Calculated properties

[DFT-LDA] Ra3SrS4 (space group Cmmm): formation energy per atom = -2.10 eV per atom
[rMS-RPBEl] ordered MgCuAs0.25P0.75 (space group I4mm, #107): formation energy per atom = -0.41 eV per atom